Simulation summary

1. wurtzite ZnO with Y on 12.5% of the cation sites and compensating vacancies on 6.25% of the cation sites, stress-free, one quasi-random Zn39Y6O48 cell, uniform polarization reversal through the layered hexagonal structure: r2SCAN+rVV10 (remark: includes an atom's hop to another site) half the switched polarization along c 87.7 μC/cm2, average displacement of the anions with respect to the cations 1.307 Å, average effective charge carried by an anion during switching -2.00 e